Simulation summary

formula	symmetry	system	functional	electron work function [eV]
(110) cubic NiSiV surface	F-43m	9.6 Å thick layer	AM05	4.4